Task: estimate the r²SCAN result for As2 Nb5 P4 Ta1 (space group Imm2) (biaxially strained by -2% in the (001) plane).
Answer: calculated band gap 0.0 eV

Task: estimate the HSE result for Bi1 Mg2 Sb1 Sr1 (space group P3m1).
Answer: calculated band gap 1.4 eV

Task: estimate the HSE result for Mg1 S3 Te1 Zn3 (space group P3m1).
Answer: calculated band gap 1.1 eV

Task: estimate the SCAN+rVV10 result for Ag1 Ca2 Pd2 (space group Immm).
Answer: density of states within about 0.2 eV of the Fermi energy 0.302 states/eV per atom

Q: What does PET-OMAD-S (machine-learned potential) give for ZrV2CuN (space group P4/mmm)?
A: The frequency of the lowest Γ-point optical mode (negative values denote imaginary frequencies) is 123.6 1/cm.

Q: What does r2SCAN+SOC give for Cu1 Hf2 N1 Zr1 (space group P4/mmm)?
A: The density of states within about 0.2 eV of the Fermi energy is 0.423 states/eV per atom.

Task: estimate the MACE-MPA-0 (machine-learned potential) result for Ga1 In1 Te4 Zn1 (space group I-4).
Answer: arithmetic mean of the Voigt and Reuss shear moduli 16.20 GPa, polycrystalline Young's modulus (Hill) 41.33 GPa, elastic modulus C11 42.26 GPa, elastic modulus C12 24.70 GPa, elastic modulus C13 24.00 GPa and elastic modulus C33 46.35 GPa

Q: What does GGA-PBEsol give for Al2 V2 Zr1 (space group P4/mbm)?
A: The bulk modulus B_0 is 138 GPa.

Task: estimate the r²SCAN result for Ba1 Mg3 Te4 (space group Pm-3m).
Answer: calculated lowest direct band-gap energy E_dir 0.346 eV

Q: What does GGA-PBEsol give for Al3 Ba2 In1 Se4 Te4 (space group Pm)?
A: The static dielectric constant κ is 11.

Q: What does GGA-PBEsol give for Al1 Cu1 O1 S1 (space group P2/m)?
A: The formation energy from the elements is -1.2 eV/atom.

Task: estimate the r²SCAN result for B1 Ge1 Ta2 (space group P63/mmc).
Answer: calculated band gap 0.0 eV